{"formula": "Ti₃Mo₃SiGe₂", "sg": "P6̄2m", "xc": "PBE", "total density of states (TDOS) at EF [states/eV per atom]": 0.869}
{"formula": "SbBP2", "sg": "R3m", "case": "at 4.5 GPa", "xc": "PBEsol", "total density of states (TDOS) at EF [states/eV per atom]": 0.244, "avg. Fermi velocity vF [10⁵ m/s]": 12.95}
{"formula": "Nb2TeC", "sg": "Imm2", "xc": "PBE", "total density of states (TDOS) at EF [states/eV per atom]": 0.332, "avg. Fermi velocity vF [10⁵ m/s]": 4.336}
{"formula": "NiPtSi₂", "sg": "P2₁", "case": "at 12 GPa", "xc": "r2SCAN+rVV10+SOC", "total density of states (TDOS) at EF [states/eV per atom]": 0.162}
{"formula": "MoRuSi", "sg": "P6̄2m", "xc": "WC", "total density of states (TDOS) at EF [states/eV per atom]": 1.218}
{"formula": "InSb", "sg": "P6₃/mmc", "xc": "PBE", "total density of states (TDOS) at EF [states/eV per atom]": 0.559, "avg. Fermi velocity vF [10⁵ m/s]": 8.332, "energy relative to zinc blende [meV per atom]": 166.8}
{"formula": "bcc In", "xc": "LDA (VWN)", "total density of states (TDOS) at EF [states/eV per atom]": 0.471}
{"formula": "A15 Mo₃Al", "xc": "PBEsol", "total density of states (TDOS) at EF [states/eV per atom]": 0.434}
{"formula": "ScHfZr₃AlN₂", "sg": "P3m1", "xc": "PBEsol", "total density of states (TDOS) at EF [states/eV per atom]": 0.663}
{"formula": "MoTaS₂Se₂", "sg": "P6̄m2", "xc": "PBE+D3(BJ)", "total density of states (TDOS) at EF [states/eV per atom]": 0.460}
{"formula": "SbVSe₄", "sg": "P6̄m2", "xc": "PBE+D3(BJ)", "remark": "doubtful", "total density of states (TDOS) at EF [states/eV per atom]": 0.374}
{"formula": "Ga₂HgSn", "sg": "Cm", "xc": "r2SCAN", "total density of states (TDOS) at EF [states/eV per atom]": 0.408}
{"formula": "PbRuO₃", "sg": "Pm3̄m", "xc": "PBEsol", "total density of states (TDOS) at EF [states/eV per atom]": 0.610, "DOS spin polarization near EF [%]": -2.46, "highest spin moment of any atom [μ_B]": 0.649}
{"formula": "Ti₂O₃", "sg": "R3̄c", "case": "at 15 GPa", "xc": "PBE+rVV10L+U", "total density of states (TDOS) at EF [states/eV per atom]": 0.113}
{"formula": "L12 Pt₃In", "sg": "Pm3̄m", "xc": "revPBE", "total density of states (TDOS) at EF [states/eV per atom]": 0.800, "avg. Fermi velocity vF [10⁵ m/s]": 3.906}
{"formula": "KLaRuO4", "sg": "I4mm", "case": "+1.5% biaxial strain in the (001) plane", "xc": "r2SCAN", "total density of states (TDOS) at EF [states/eV per atom]": 0.637, "strain energy [meV per atom]": 6.044, "average in-plane stress (tensile positive) [GPa]": 4.407}
{"formula": "Ag₄PdNiSn₂", "sg": "P4̄m2", "case": "+1.5% shear strain between [001] and [110]", "xc": "SCAN", "remark": "doubtful", "total density of states (TDOS) at EF [states/eV per atom]": 0.390}
{"formula": "AuAg2In", "sg": "P3m1", "case": "-2.4% biaxial strain in the (11-20) plane", "xc": "PBE", "remark": "doubtful", "total density of states (TDOS) at EF [states/eV per atom]": 0.283, "avg. Fermi velocity vF [10⁵ m/s]": 9.489, "strain energy [meV per atom]": 2.612}
{"formula": "HfN", "sg": "P6₃/mmc", "case": "-0.5% biaxial strain in the (0001) plane", "xc": "PBE", "total density of states (TDOS) at EF [states/eV per atom]": 0.288, "strain energy [meV per atom]": 1.269, "average in-plane stress (tensile positive) [GPa]": -3.136}
{"formula": "CdGeS₂", "sg": "I4/mcm", "case": "+3.6% biaxial strain in the (001) plane, other dimensions held", "xc": "PBE", "total density of states (TDOS) at EF [states/eV per atom]": 0.368}
{"formula": "Bi", "sg": "Im3̄m", "case": "at 0.5 GPa", "xc": "SCAN", "total density of states (TDOS) at EF [states/eV per atom]": 0.619, "avg. Fermi velocity vF [10⁵ m/s]": 14.12}
{"formula": "InAlSn₄O₂", "sg": "P6̄m2", "xc": "vdW-DF2", "total density of states (TDOS) at EF [states/eV per atom]": 0.426}
{"formula": "LuZrPtAu₃", "sg": "Cm", "xc": "revPBE", "total density of states (TDOS) at EF [states/eV per atom]": 0.364}
{"formula": "NbWAl", "sg": "P6̄m2", "xc": "PBEsol", "total density of states (TDOS) at EF [states/eV per atom]": 0.663, "avg. Fermi velocity vF [10⁵ m/s]": 4.591}